When wurtzite ZnO (at a pressure of 6 GPa) is calculated with PBEsol, the change in volume is -3.674 %.

We ran PBEsol on AlB2-type NbB₂ in P6/mmm, hexagonal (at a pressure of 8 GPa) and found that its change in volume is -2.488 %.